DFT results

| Crystal | Case | Theory | Remark | Adsorption energy before reaction (negative if bound) [eV] | Reaction energy (from the separated reactants to the product) [eV] |
|---|---|---|---|---|---|
| α-cristobalite SiO2(101) slab terminated by 4.9 single Si–OH groups per nm² of surface | etch step H(g) → H (on the site's own Si), with the surface's Si-C parted (the first reaction of H• near the Si-O back bond of (*CH2)2(*O)SiF; CH2 in place of two of the site's O neighbours), periodic slab with a lateral area of 1.63 nm² | HSE06-D3(BJ)//r2SCAN+rVV10 with a ωB97M-V cluster correction | not checked against measurements | -0.03 | 0.20 |